First-principles data

crystal, system, functional, remark, length of the shortest adsorbate-to-surface N-In bond [Å], length of the shortest adsorbate-to-surface Hf-F bond [Å], largest change in d(Hf–N) from the free to the adsorbed molecule [Å], largest change in d(C–N) from the free to the adsorbed molecule [Å], largest change in d(C–H) from the free to the adsorbed molecule [Å]
"Hf(NMe2)4 adsorbed on fluorinated bixbyite In2O3(111), with 10.1 F per nm²", "coverage 0.56 per nm², intact", r2SCAN+rVV10, "the gap nearly closes, so it's sensitive to the cell and method; one of several forms of this termination; a bond of the surface opens", 2.24, 2.14, 0.210, 0.037, -0.015